Calculations on the reaction AsH2* + H* → AsH* + H2(g) (elimination from an adsorbed fragment; the group's H leaves with the other site's H) at two neighbouring rebonded atoms at a step's foot (Si-AsH2 and Si-H) on otherwise H-covered Si(001)-2×1 with rebonded SB steps (4.73 nm² cell) with transition-state theory on rev-vdW-DF2//r2SCAN+rVV10 (remark: not checked against measurements; a spin crossing wasn't calculated) yield a log k (base 10, s⁻¹), 400 °C of -0.2, a log k (base 10, s⁻¹), 600 °C of 3.1, a log k (base 10, s⁻¹), 800 °C of 5.3 and a log k (base 10, s⁻¹), 1000 °C of 6.8.

With transition-state theory on RPBE//r2SCAN+rVV10, we obtain for the etch step (*O)3SiH + HF(g) + HF(g) → (*O)2SiHF + *OH + HF(g) (HF breaking the Si-O back bond, with a second HF as the proton's relay) on α-cristobalite SiO2(101) with 4.9 Si-H per nm² (1.63 nm² cell) (remark: r2SCAN+rVV10 missed its lab check on barriers) a log10 of the rate constant in s⁻¹ for reaction from the adsorbed state at 25 °C of -4.7.

With transition-state theory on rev-vdW-DF2//r2SCAN+rVV10, we obtain for the etch step (*Ge)(*Si)SiCl2 → the surface without it + SiCl2(g) (SiCl2 leaving; once the site has reacted with 1 HCl) on Si0.5Ge0.5(100)-(2×1) with one Cl per dimer atom (1.22 nm² slab cell) (remark: r2SCAN+rVV10 missed its lab check on barriers; a lower path may exist; includes the strain of a crowded layer; one random arrangement of the alloy; the products lie above the transition state; the saddle may be that of another motion) a base-10 logarithm of the rate constant over the barrier, in s⁻¹, at 25 °C of -15.0, a base-10 logarithm of the rate constant over the barrier, in s⁻¹, at 250 °C of -2.7 and a base-10 logarithm of the rate constant over the barrier, in s⁻¹, at 600 °C of 3.9.